| Crystal | Space group | System | Functional | Remark | Result |
|---|---|---|---|---|---|
| SnSi4Ge | Cm | - | HSE06 hybrid DFT | - | mean atomic volume 22.7 Å^3/atom |
| tetragonal ScZr₄TiSi₄ | No. 83 | - | DFT (PBEsol) | - | intrinsic resistivity at 300 K 79.7 μΩ-cm |
| orthorhombic LaCo₂Sb₂ | No. 69 | - | WC | - | DOS near EF (about ±0.4 eV) 0.731 states/eV per atom; spin polarization near EF -33.48 %; largest local spin magnetic moment μ_spin 0.883 Bohr magnetons |
| tetragonal Mg₂WAu₃ | No. 123 | - | r2SCAN meta-GGA | - | mean atomic volume 16.9 Å^3/atom |
| rhombohedral NbTa₂C₂ | No. 166 | - | HSE06 hybrid DFT | - | frequency of the lowest Γ-point optical mode (negative values denote imaginary frequencies) 111.5 cm^-1 |
| rhombohedral CdZnSe₂ | No. 160 | -1% biaxial strain parallel to (0001) | Stillinger-Weber (force field) | - | mean atomic volume 24.8 Å^3/atom |
| monoclinic Se₂O | No. 5 | - | HSE06+D3 | - | average distance from the O site to its 2 nearest neighbors 1.843 Å |
| cubic MgSn | No. 221 | - | vdW-DF3-opt2 | - | DOS near EF (about ±0.2 eV) 0.485 states/eV per atom |
| hexagonal SrRh₃Zn₂ | No. 191 | - | HSE06 hybrid DFT | doubtful: it includes the strain energy of another functional's geometry | formation energy per atom -0.42 eV per atom |
| cubic Ca₂ScRuO₆ | No. 225 | - | DFT-LDA | not the ground state | total magnetic moment per atom 0.11 μ_B/atom |
| MgHg2Zn2Se5 | I-4m2 | - | r2SCAN meta-GGA | - | frequency of the lowest Γ-point optical mode (negative values denote imaginary frequencies) 20.84 cm^-1 |
| monoclinic WMo₂STe₃Se₂ | No. 8 | -3% biaxial strain parallel to (001) | rVV10 | - | theoretical energy band gap 0.79 eV |
| KCd2GaSe4 | I-4 | - | DFT (PBEsol) | doubtful | static dielectric constant 10.6 |
| cubic Mo₃Pb | No. 223 | - | WC | - | frequency of the lowest Γ-point optical mode (negative values denote imaginary frequencies) 68.06 cm^-1 |
| tetragonal Cs₂PdH₄ | No. 136 | +1.2% axial strain in the [001] direction | HSE06 hybrid DFT | - | theoretical energy band gap 4.18 eV |
| orthorhombic InGa₃PSb₂As | No. 25 | - | vdW-DF3-opt1 | - | theoretical energy band gap 0.00 eV |